First-principles data

BeCdSi2As4 (space group I-4, No. 82) by r²SCAN → lowest zone-center optical phonon frequency (negative if imaginary) 78.52 cm⁻¹
Cu3NCl2I (space group Pm, No. 6) by r²SCAN (remark: without LO-TO splitting) → top zone-centre optical mode 677 cm⁻¹
ordered Ga0.5Al0.5Sb (space group I-42d, No. 122) by B3PW91 → theoretical minimum direct band gap 1.705 eV
2H-YCuO2, +1% isotropic strain within the (0001) plane by AM05 → atomic volume 15.4 Å3/atom
BeHg2Cd2S5 (space group Imm2, No. 44) by HSE → theoretical minimum direct band gap 1.438 eV
AgNiIn2Bi2 (space group F222, No. 22) by rev-vdW-DF2 → atomic volume 22.8 Å3/atom
ordered PtSe1.2Te0.8 (space group P3m1, No. 156) by HSE06+D3(BJ) → formation energy from the elements -0.47 eV/atom
HfTi2GeO8 (space group Cmm2, No. 35) by GGA-PBEsol (remark: without LO-TO splitting) → top zone-centre optical mode 796 cm⁻¹
TiPtNiZn (space group I-4m2), -0.75% uniaxial strain along [100] by MGGAC (remark: doubtful: the average over energy may be far from the value at the Fermi level itself, and can even change the other way) → mean density of states in a window of roughly ±0.2 eV centred on EF 0.480 states/eV per atom
BaAuIn (space group P-6m2, No. 187) by r²SCAN → atomic volume 31.2 Å3/atom
SrCu2O2 (space group I41/amd) by HSE → theoretical minimum direct band gap 3.189 eV; vs observed: band gap 3.2 eV (p-type)
Li2Tl2STe3 (space group C2, No. 5) by GGA-PBEsol → formation energy from the elements -0.46 eV/atom